Calculated properties

ScAgBr4 [P2/m], -2.4% uniaxial strain along [001] | GLLB-SC | theoretical minimum direct band gap: 3.271 eV